Computed values

cubic ordered Cs0.75Rb0.25 (Fm-3m), +1% biaxial strain in the (111) plane
functional: CHGNet 0.3.0 (machine-learned potential)
cell volume per atom: 108.1 Å³ per atom